Computed values

NiAs-type PdSb; PBEsol + Boltzmann transport with electron-phonon scattering (remark: the same calculation in r2SCAN missed its lab check on Hall coefficients for a constant mean free path); ordinary weak-field Hall coefficient at 295 K (negative if electron-like) (field along a) -0.892 ×10⁻¹⁰ m³/C; ordinary weak-field Hall coefficient at 295 K (negative if electron-like) (field along c) -1.69 ×10⁻¹⁰ m³/C; ordinary weak-field Hall coefficient at 295 K (negative if electron-like) (averaged over directions) -1.16 ×10⁻¹⁰ m³/C; phonon-limited Hall mobility at 295 K (from the means over directions) 8.1 cm²/(V s)
NiTa2Se5 (space group Cmcm, orthorhombic), r2SCAN structure, axes a < b < c; r²SCAN + Boltzmann transport with a constant relaxation time (remark: this method missed its lab check on Hall coefficients for a constant mean free path; without dispersion, so weakly bound layers or chains may lie too far apart; the mean Hall coefficient's sign depends on the scattering that is assumed; so anisotropic that a polycrystal's value can lie far from the mean); ordinary weak-field Hall coefficient at 295 K (negative if electron-like) (field along a) -20.5 ×10⁻¹⁰ m³/C; ordinary weak-field Hall coefficient at 295 K (negative if electron-like) (field along b) 134 ×10⁻¹⁰ m³/C; ordinary weak-field Hall coefficient at 295 K (negative if electron-like) (field along c) -59.5 ×10⁻¹⁰ m³/C; ordinary weak-field Hall coefficient at 295 K (negative if electron-like) (averaged over directions) 18.0 ×10⁻¹⁰ m³/C
NiZr5Sb3 (space group P6_3/mcm, hexagonal), r2SCAN structure; r²SCAN + SOC + Boltzmann transport with a constant mean free path (remark: the same calculation in r2SCAN missed its lab check; the mean Hall coefficient's sign depends on the scattering that is assumed; so anisotropic that a polycrystal's value can lie far from the mean); ordinary weak-field Hall coefficient at 295 K (negative if electron-like) (field along a) 1.75 ×10⁻¹⁰ m³/C; ordinary weak-field Hall coefficient at 295 K (negative if electron-like) (field along c) 7.32 ×10⁻¹⁰ m³/C; ordinary weak-field Hall coefficient at 295 K (negative if electron-like) (averaged over directions) 3.61 ×10⁻¹⁰ m³/C
L12 Ni3Sn (space group Pm-3m), r2SCAN structure; PBEsol + Boltzmann transport with a constant relaxation time (remark: the same calculation in r2SCAN missed its lab check on Hall coefficients for a constant mean free path; the mean Hall coefficient's sign depends on the scattering that is assumed); ordinary weak-field Hall coefficient at 295 K (negative if electron-like) -7.57 ×10⁻¹⁰ m³/C
SrNi2As2 (space group I4/mmm), r2SCAN structure; HSE06 + Boltzmann transport with a constant relaxation time (remark: the same calculation in r2SCAN missed its lab check on Hall coefficients for a constant mean free path; so anisotropic that a polycrystal's value can lie far from the mean); ordinary weak-field Hall coefficient at 295 K (negative if electron-like) (field along a) 0.970 ×10⁻¹⁰ m³/C; ordinary weak-field Hall coefficient at 295 K (negative if electron-like) (field along c) -1.19 ×10⁻¹⁰ m³/C; ordinary weak-field Hall coefficient at 295 K (negative if electron-like) (averaged over directions) 0.251 ×10⁻¹⁰ m³/C
Mo3S4 (space group R-3), r2SCAN structure; PBEsol + Boltzmann transport with a constant mean free path (remark: the same calculation in r2SCAN missed its lab check; the mean Hall coefficient's sign depends on the scattering that is assumed); ordinary weak-field Hall coefficient at 295 K (negative if electron-like) (field along a) -2.41 ×10⁻¹⁰ m³/C; ordinary weak-field Hall coefficient at 295 K (negative if electron-like) (field along c) 1.69 ×10⁻¹⁰ m³/C; ordinary weak-field Hall coefficient at 295 K (negative if electron-like) (averaged over directions) -1.04 ×10⁻¹⁰ m³/C
Ni4Y3B4C3 (space group I4/mmm, tetragonal), r2SCAN structure; r²SCAN + Boltzmann transport with a constant relaxation time (remark: this method missed its lab check on Hall coefficients for a constant mean free path); ordinary weak-field Hall coefficient at 295 K (negative if electron-like) (field along a) -5.23 ×10⁻¹⁰ m³/C; ordinary weak-field Hall coefficient at 295 K (negative if electron-like) (field along c) -4.98 ×10⁻¹⁰ m³/C; ordinary weak-field Hall coefficient at 295 K (negative if electron-like) (averaged over directions) -5.15 ×10⁻¹⁰ m³/C
Cu8Rb3Se6 (space group C2/m, monoclinic), r2SCAN structure, axes b < c < a; LAK + Boltzmann transport with a constant mean free path (remark: the same calculation in r2SCAN missed its lab check; so anisotropic that a polycrystal's value can lie far from the mean); ordinary weak-field Hall coefficient at 295 K (negative if electron-like) (averaged over directions) 5.94 ×10⁻¹⁰ m³/C
Ta5N6 (space group P6_3/mcm, hexagonal), r2SCAN structure; r²SCAN + SOC + Boltzmann transport with a constant mean free path (remark: the same calculation in r2SCAN missed its lab check; a component's sign depends on the scattering that is assumed); ordinary weak-field Hall coefficient at 295 K (negative if electron-like) (field along a) -6.76 ×10⁻¹⁰ m³/C; ordinary weak-field Hall coefficient at 295 K (negative if electron-like) (field along c) -0.040 ×10⁻¹⁰ m³/C; ordinary weak-field Hall coefficient at 295 K (negative if electron-like) (averaged over directions) -4.52 ×10⁻¹⁰ m³/C
Bi2Ge3Te6 (space group R3m, rhombohedral), r2SCAN structure; HSE06 + Boltzmann transport with a constant relaxation time (remark: the same calculation in r2SCAN missed its lab check on Hall coefficients for a constant mean free path; without dispersion, so weakly bound layers or chains may lie too far apart; its Fermi surface is small, so slight doping could change this greatly; it has a gap, or nearly one, in some functional, so may be no metal; this method found a gap on its coarse mesh, which may be false; a component's sign depends on the scattering that is assumed); ordinary weak-field Hall coefficient at 295 K (negative if electron-like) (field along a) -923 ×10⁻¹⁰ m³/C; ordinary weak-field Hall coefficient at 295 K (negative if electron-like) (field along c) -151 ×10⁻¹⁰ m³/C; ordinary weak-field Hall coefficient at 295 K (negative if electron-like) (averaged over directions) -665 ×10⁻¹⁰ m³/C
parkerite-type Bi2Rh3S2, r2SCAN structure, axes c < b < a; r²SCAN + Boltzmann transport with a constant mean free path (remark: this method missed its lab check; a component's sign depends on the scattering that is assumed; the bands' parts of the mean Hall coefficient nearly cancel, so unequal scattering could change even its sign; so anisotropic that a polycrystal's value can lie far from the mean); ordinary weak-field Hall coefficient at 295 K (negative if electron-like) (averaged over directions) -3.03 ×10⁻¹⁰ m³/C
AlAu2 (space group Pnma, orthorhombic), r2SCAN structure, axes b < a < c; r²SCAN + SOC + Boltzmann transport with a constant relaxation time (remark: the same calculation in r2SCAN missed its lab check on Hall coefficients for a constant mean free path); ordinary weak-field Hall coefficient at 295 K (negative if electron-like) (field along a) 1.51 ×10⁻¹⁰ m³/C; ordinary weak-field Hall coefficient at 295 K (negative if electron-like) (field along b) 0.402 ×10⁻¹⁰ m³/C; ordinary weak-field Hall coefficient at 295 K (negative if electron-like) (field along c) 2.95 ×10⁻¹⁰ m³/C; ordinary weak-field Hall coefficient at 295 K (negative if electron-like) (averaged over directions) 1.62 ×10⁻¹⁰ m³/C
Pd3NaSi2 (space group Imm2, orthorhombic), r2SCAN structure, axes c < a < b; HSE06 + Boltzmann transport with a constant mean free path (remark: the same calculation in r2SCAN missed its lab check); ordinary weak-field Hall coefficient at 295 K (negative if electron-like) (field along a) 3.24 ×10⁻¹⁰ m³/C; ordinary weak-field Hall coefficient at 295 K (negative if electron-like) (field along b) -13.9 ×10⁻¹⁰ m³/C; ordinary weak-field Hall coefficient at 295 K (negative if electron-like) (field along c) -7.57 ×10⁻¹⁰ m³/C; ordinary weak-field Hall coefficient at 295 K (negative if electron-like) (averaged over directions) -6.09 ×10⁻¹⁰ m³/C
PtSc2 (space group Pnma, orthorhombic), r2SCAN structure, axes b < a < c; LAK + Boltzmann transport with a constant mean free path (remark: the same calculation in r2SCAN missed its lab check; so anisotropic that a polycrystal's value can lie far from the mean); ordinary weak-field Hall coefficient at 295 K (negative if electron-like) (field along a) -2.26 ×10⁻¹⁰ m³/C; ordinary weak-field Hall coefficient at 295 K (negative if electron-like) (field along b) 1.45 ×10⁻¹⁰ m³/C; ordinary weak-field Hall coefficient at 295 K (negative if electron-like) (field along c) 2.32 ×10⁻¹⁰ m³/C; ordinary weak-field Hall coefficient at 295 K (negative if electron-like) (averaged over directions) 0.503 ×10⁻¹⁰ m³/C
SrAu3Al2 (space group Pnma), r2SCAN structure, axes b < c < a; r²SCAN + SOC + Boltzmann transport with a constant relaxation time (remark: the same calculation in r2SCAN missed its lab check on Hall coefficients for a constant mean free path; a component's sign depends on the scattering that is assumed); ordinary weak-field Hall coefficient at 295 K (negative if electron-like) (field along a) 0.169 ×10⁻¹⁰ m³/C; ordinary weak-field Hall coefficient at 295 K (negative if electron-like) (field along b) -6.74 ×10⁻¹⁰ m³/C; ordinary weak-field Hall coefficient at 295 K (negative if electron-like) (field along c) -10.7 ×10⁻¹⁰ m³/C; ordinary weak-field Hall coefficient at 295 K (negative if electron-like) (averaged over directions) -5.76 ×10⁻¹⁰ m³/C
In2Li3 (space group R-3m, rhombohedral), r2SCAN structure; PBEsol + Boltzmann transport with a constant mean free path (remark: the same calculation in r2SCAN missed its lab check); ordinary weak-field Hall coefficient at 295 K (negative if electron-like) (field along a) 2.54 ×10⁻¹⁰ m³/C; ordinary weak-field Hall coefficient at 295 K (negative if electron-like) (field along c) 5.39 ×10⁻¹⁰ m³/C; ordinary weak-field Hall coefficient at 295 K (negative if electron-like) (averaged over directions) 3.49 ×10⁻¹⁰ m³/C
B2 RuSc (space group Pm-3m, cubic); r²SCAN + Boltzmann transport with electron-phonon scattering (remark: this method missed its lab check on Hall coefficients for a constant mean free path); ordinary weak-field Hall coefficient at 295 K (negative if electron-like) 0.779 ×10⁻¹⁰ m³/C; phonon-limited Hall mobility at 295 K 12 cm²/(V s)
antiperovskite InLa3C, r2SCAN structure; r²SCAN + Boltzmann transport with a constant relaxation time (remark: this method missed its lab check on Hall coefficients for a constant mean free path); ordinary weak-field Hall coefficient at 295 K (negative if electron-like) 14.7 ×10⁻¹⁰ m³/C
AgPt5P (space group P4/mmm, tetragonal), r2SCAN structure; PBEsol + Boltzmann transport with a constant relaxation time (remark: the same calculation in r2SCAN missed its lab check on Hall coefficients for a constant mean free path; the lattice has imaginary phonons at 295 K in one or more functionals; the mean Hall coefficient's sign depends on the scattering that is assumed); ordinary weak-field Hall coefficient at 295 K (negative if electron-like) (field along a) 0.281 ×10⁻¹⁰ m³/C; ordinary weak-field Hall coefficient at 295 K (negative if electron-like) (field along c) -1.03 ×10⁻¹⁰ m³/C; ordinary weak-field Hall coefficient at 295 K (negative if electron-like) (averaged over directions) -0.156 ×10⁻¹⁰ m³/C
kotulskite (PdTe) (space group P63/mmc); RPBE + Boltzmann transport with electron-phonon scattering (remark: the same calculation in r2SCAN missed its lab check on Hall coefficients for a constant mean free path; may not be converged); ordinary weak-field Hall coefficient at 295 K (negative if electron-like) (field along a) 1.29 ×10⁻¹⁰ m³/C; ordinary weak-field Hall coefficient at 295 K (negative if electron-like) (field along c) -1.31 ×10⁻¹⁰ m³/C; ordinary weak-field Hall coefficient at 295 K (negative if electron-like) (averaged over directions) 0.424 ×10⁻¹⁰ m³/C; phonon-limited Hall mobility at 295 K (from the means over directions) 1.4 cm²/(V s)
SnSrP (space group P4/nmm, tetragonal), r2SCAN structure; LAK + Boltzmann transport with a constant mean free path (remark: the same calculation in r2SCAN missed its lab check; without dispersion, so weakly bound layers or chains may lie too far apart; so anisotropic that a polycrystal's value can lie far from the mean); ordinary weak-field Hall coefficient at 295 K (negative if electron-like) (field along a) 0.569 ×10⁻¹⁰ m³/C; ordinary weak-field Hall coefficient at 295 K (negative if electron-like) (field along c) -3.24 ×10⁻¹⁰ m³/C; ordinary weak-field Hall coefficient at 295 K (negative if electron-like) (averaged over directions) -0.702 ×10⁻¹⁰ m³/C
Pd5Sr (space group P6/mmm, hexagonal), r2SCAN structure; LAK + Boltzmann transport with a constant mean free path (remark: the same calculation in r2SCAN missed its lab check; the mean Hall coefficient's sign depends on the scattering that is assumed); ordinary weak-field Hall coefficient at 295 K (negative if electron-like) (field along a) 0.279 ×10⁻¹⁰ m³/C; ordinary weak-field Hall coefficient at 295 K (negative if electron-like) (field along c) 2.39 ×10⁻¹⁰ m³/C; ordinary weak-field Hall coefficient at 295 K (negative if electron-like) (averaged over directions) 0.984 ×10⁻¹⁰ m³/C
Pd5AlI2 (space group I4/mmm), r2SCAN structure; HSE06 + Boltzmann transport with a constant mean free path (remark: the same calculation in r2SCAN missed its lab check; without dispersion, so weakly bound layers or chains may lie too far apart; so anisotropic that a polycrystal's value can lie far from the mean); ordinary weak-field Hall coefficient at 295 K (negative if electron-like) (field along a) -2.75 ×10⁻¹⁰ m³/C; ordinary weak-field Hall coefficient at 295 K (negative if electron-like) (field along c) -1.91 ×10⁻¹⁰ m³/C; ordinary weak-field Hall coefficient at 295 K (negative if electron-like) (averaged over directions) -2.47 ×10⁻¹⁰ m³/C
Ga2Rh5As (space group Pbam, orthorhombic), r2SCAN structure, axes c < a < b; PBEsol + Boltzmann transport with a constant relaxation time (remark: the same calculation in r2SCAN missed its lab check on Hall coefficients for a constant mean free path); ordinary weak-field Hall coefficient at 295 K (negative if electron-like) (field along a) 1.49 ×10⁻¹⁰ m³/C; ordinary weak-field Hall coefficient at 295 K (negative if electron-like) (field along b) 2.42 ×10⁻¹⁰ m³/C; ordinary weak-field Hall coefficient at 295 K (negative if electron-like) (field along c) 1.41 ×10⁻¹⁰ m³/C; ordinary weak-field Hall coefficient at 295 K (negative if electron-like) (averaged over directions) 1.77 ×10⁻¹⁰ m³/C